Calculated properties

r2SCAN meta-GGA run on rhombohedral AgFe₂O₄ (R3m, no. 160) finished: magnetic moment = 0.8 Bohr magnetons per atom
r2SCAN+U run on triclinic LiMn₂AsO₆ (P1, no. 1) finished: maximum local moment m_max = 4.10 μ_B, saturation magnetization = 0.00 T, E(lowest non-FM order) − E(FM) = -14 meV per magnetic atom
r2SCAN meta-GGA run on tetragonal MoMnB₂ (I4₁md, no. 109), nonmagnetic calculation finished: D_calc = 7.80 g cm⁻³, cohesive energy = 5.59 eV/atom, density of states at the Fermi energy = 1.21 per eV per atom
r2SCAN meta-GGA run on tetragonal Sm₂Au₂CdH₂ (P4/mbm, no. 127) finished: volume per atom = 18 Å3/atom